Simulation summary

Within DFT (r2SCAN), K on the Ta site in orthorhombic Ta₃N₅ (on the 8f site with 6 N neighbours at a mean 2.09 Å) is found to have a net atomic charge of K from Bader analysis, defect charge state +4 of 0.80 e, a net atomic charge of K from Bader analysis, defect charge state +3 of 0.77 e, a net atomic charge of K from Bader analysis, defect charge state +2 of 0.76 e, a net atomic charge of K from Bader analysis, defect charge state -2 of 0.77 e and a net atomic charge of K from Bader analysis, defect charge state -4 of 0.72 e.